Computed values

Task: estimate the DFT (PBEsol) result for InGa₂AlSb₂As₂ [Cm] (remark: without LO-TO splitting).
Answer: top zone-centre optical mode 333 1/cm